RPBE predicts that Pd$_3$Co$_3$Fe$_2$ (P$\bar{4}$m2, tetragonal) (same cell size and shape as Fe$_2$Co$_3$Ni$_3$) has a net magnetic moment μ of 1.44 μB per atom.